DFT results

r²SCAN run on a-InGaZnO4 at a low density of 5.24 g/cm³, Ga atom (bonded to 5 O; 3.98 Å from the defect) at interstitial H (charge -1; as H on metal; nearest metals In at 1.8 Å, In at 2.9 Å, Zn at 3.3 Å, In at 3.4 Å and Zn at 3.5 Å) (remark: not checked against measurements; a learned potential made the glass; usually not the lowest form at this charge; without the cell's charged background, about 0.2 eV higher per unit of positive charge; with the core hole its sign may differ) finished: initial-state Ga 1s binding energy relative to the average for gallium in the defect-free film = -0.30 eV, initial-state Ga 1s core-level shift (CLS) from the same atom's binding energy in the pristine structure = -0.01 eV